Task: estimate the LDA result for a sheet of Na2ReI6 [R-3] (2 layers).
Answer: ionization potential (IP) 6.0 eV

Q: What does LDA give for a sheet of Cd2MgZnCl8?
A: The ionization potential (IP) is 8.2 eV.